Calculated properties

According to PBEsol, nickel monocarbide in Cmcm, #63 has an average volume per atom of 8.0 Å^3/atom.

At the LDA level, Ta5Cu in P4/mmm, #123 shows a calculated band-gap energy of 0.00 eV.

According to PBEsol+DMFT, MoV4 in I4/m, #87 has a maximum PM-phase persistent d-shell moment of 0.271 μB, a largest instantaneous d-electron local moment of 1.901 μB and a quasiparticle mass enhancement 1/Z of 1.296.

According to PBEsol, MnFeCoGa in I-4m2, #119 (3 + 3 superlattice) (remark: doubtful) has an average volume per atom of 11.4 Å^3/atom.

According to LDA, Pb2CdSnSe4 in P2/m, #10 has a calculated band-gap energy of 0.00 eV.

At the rev-vdW-DF2 level, ordered Hf0.5Ti0.5I2.5Br0.5 in Amm2, #38 (2 + 2 superlattice) shows an electronic density of states near the Fermi level (within about 0.4 eV) of 0.532 states/eV per atom.

At the HSE06 level, BaCaZrPbO6 in Cm (1 + 1 superlattice) shows a crystal density of 6.664 g/cm3, a mean nearest-neighbour (NN) spacing of 2.174 angstrom, an a-axis lattice constant of 10.09 angstrom, a unit cell dimension b of 5.916 angstrom, a c-axis lattice parameter of 5.853 angstrom and a cell angle beta (conventional cell) of 125.3 °.

According to HSE06, AgIn3SbAsSe2 in Pm, #6 (2 + 2 superlattice) has a calculated band-gap energy of 0.17 eV.

At the MS-PBEl level, WC-type tantalum carbide shows an electronic density of states near the Fermi level (within about 0.4 eV) of 0.737 states/eV per atom.

According to PBEsol+DMFT, LaZrCo2Ge2 in P-3m1, #164 has a maximum PM-phase persistent d-shell moment of 0.226 μB, a largest instantaneous d-electron local moment of 1.448 μB and a quasiparticle mass enhancement 1/Z of 1.314.

At the r²SCAN level, GdLuO3 in P3m1, #156 (1 + 1 superlattice) shows an average volume per atom of 13.5 Å^3/atom.

At the r²SCAN+SOC level, Ti2TaMoCu2 in P21/m (2 + 2 superlattice) shows an average volume per atom of 15.0 Å^3/atom.

At the HSE06 level, Nd2InAl in P4/mmm (remark: doubtful: the cell isn't fully relaxed) shows an electronic density of states near the Fermi level (within about 0.4 eV) of 0.535 states/eV per atom, a spin polarization near the Fermi level of 16.87 % and a maximum site-projected spin moment of 3.085 μB.

At the PET-OMAD-S (machine-learned potential) level, Ta2NbMo3 in R-3m, #166 shows a ΔE_f of 0.04 eV/atom.

According to HSE06, SnPbSb2O4ICl in Amm2, #38 (1 + 1 superlattice) (remark: doubtful: the result may have an error that comes from the set-up or the analysis) has an electron effective mass m* of 0.44 mₑ.

At the SevenNet-l3i5 (machine-learned potential) level, Sc4Au2TlCd in P4/mmm, #123 (1 + 1 superlattice) shows an arithmetic mean of the Voigt and Reuss shear moduli of 18.52 GPa, a Hill-averaged Young's modulus of 50.98 GPa, a second-order elastic constant C11 of 89.80 GPa, a second-order elastic constant C12 of 60.57 GPa, a second-order elastic constant C13 of 61.45 GPa and a second-order elastic constant C33 of 75.50 GPa.

At the r²SCAN level, MgMnSe2 in P4/mmm (1 + 1 superlattice) (remark: not the ground state) shows a crystal density of 4.817 g/cm3, a mean nearest-neighbour (NN) spacing of 2.734 angstrom, an a-axis lattice constant of 3.866 angstrom, a c-axis lattice parameter of 5.470 angstrom, an average distance between Mg and its 6 nearest neighbours of 2.734 angstrom and an average distance between Mn and its 6 nearest neighbours of 2.734 angstrom.

According to HSE03, Ti6SnPb in F4132 (2 + 2 superlattice) has an average volume per atom of 18.1 Å^3/atom.

At the HSE06 level, BaPbTi2S6 in P4/mmm (1 + 1 superlattice) shows a ΔE_f of -1.33 eV/atom.

According to HSE06+D3, ordered Ga0.5In0.5Se0.5S0.5 in P3m1, #156 has a crystal density of 4.721 g/cm3, a mean nearest-neighbour (NN) spacing of 2.491 angstrom, an a-axis lattice constant of 3.820 angstrom, a c-axis lattice parameter of 8.227 angstrom and an average distance between In and its 4 nearest neighbours of 2.535 angstrom.

According to r²SCAN, Sr2Pd4ZnGe3 in P-4m2, #115 has an electronic density of states near the Fermi level (within about 0.4 eV) of 0.490 states/eV per atom.

At the r²SCAN level, Ba2Sr2Hg3Ga in Pmm2 (1 + 1 superlattice) shows an average distance between Ba and its 7 nearest neighbours of 3.499 angstrom.

At the PBEsol level, InCrFBr2 in P4/mmm shows a net spin moment of 0.80 μ_B/atom.

At the WC level, TiCu2 in P6/mmm shows an electronic density of states near the Fermi level (within about 0.4 eV) of 0.723 states/eV per atom.